Relaxed structures from a DFT study of gaseous MgCp(SiH3); name: (cyclopentadienyl)(silyl)magnesium

They can include metastable forms and fragments. An ion may have rearranged or come apart. Learned potentials proposed many of the starting structures.

The neutral form of MgCp(SiH3) (5 C, 8 H, 1 Mg and 1 Si atoms, singlet), relaxed in ωB97X-D3(BJ):
15
pbc="F F F"
Mg -0.267 -0.256 0.377
C 1.704 0.019 -0.806
C 0.671 -0.278 -1.739
C -0.279 0.78 -1.693
C 0.165 1.729 -0.732
C 1.39 1.259 -0.182
H 2.594 -0.584 -0.622
H 0.63 -1.149 -2.394
H -1.176 0.863 -2.309
H -0.332 2.668 -0.48
H 1.998 1.772 0.564
Si -1.55 -1.489 2.187
H -2.591 -2.418 1.648
H -0.677 -2.336 3.058
H -2.279 -0.578 3.123

The cation of MgCp(SiH3) (5 C, 8 H, 1 Mg and 1 Si atoms, charge +1, doublet), relaxed in ωB97X-D3(BJ):
15
pbc="F F F"
Mg -0.195 -0.25 0.325
C 1.71 -0.001 -0.82
C 0.657 -0.283 -1.743
C -0.297 0.776 -1.66
C 0.165 1.713 -0.686
C 1.406 1.232 -0.167
H 2.618 -0.592 -0.684
H 0.62 -1.127 -2.434
H -1.191 0.884 -2.278
H -0.314 2.658 -0.428
H 2.041 1.748 0.555
Si -1.702 -1.599 2.367
H -2.555 -2.466 1.526
H -0.61 -2.256 3.118
H -2.352 -0.436 3.008

The anion of MgCp(SiH3) (5 C, 8 H, 1 Mg and 1 Si atoms, charge -1, doublet), relaxed in ωB97X-D3(BJ):
15
pbc="F F F"
Mg 0.753 -0.531 0.894
C 1.8 0.204 -1.215
C 0.518 -0.311 -1.554
C -0.46 0.546 -0.99
C 0.21 1.574 -0.283
C 1.61 1.367 -0.429
H 2.761 -0.235 -1.488
H 0.321 -1.204 -2.15
H -1.541 0.407 -1.043
H -0.265 2.384 0.275
H 2.4 1.982 0.006
Si -1.562 -1.395 1.841
H -2.354 -2.265 0.883
H -1.617 -2.217 3.109
H -2.574 -0.305 2.143
